DFT results

Calculations on ZnCoFe<sub>2</sub>V<sub>2</sub>O<sub>10</sub> [Pmn2<sub>1</sub>] with r2SCAN+U yield a formation enthalpy of -1.93 eV atom⁻¹.
With DFT (r2SCAN), we obtain for KAlBi [Immm] an average volume per atom of 36.9 A^3/atom.